First-principles data

We ran r²SCAN+rVV10 shifted to the HSE06 gap on GdYBr3 (C2/m) and found that its theoretical absorption onset energy minus bandgap is 0.16 eV, its E_onset (direct absorption, α = 10/μm) is 1.49 eV, its α at 589 nm (direct transitions only) is 28 per μm and its ideal solar cell efficiency for a 0.5 μm thick absorber with direct absorption only is 25.9 %.